Calculated properties

Crystal  System  Functional  Remark  Segregation energy from its most stable site in bulk Mo (negative if bound) (most stable site) [eV]
H-decorated bcc Mo Σ11(113)[11̄0] symmetric tilt GB  1.01 solute atoms per nm²  RPBE  the same calculation in r2SCAN missed its lab check  -0.87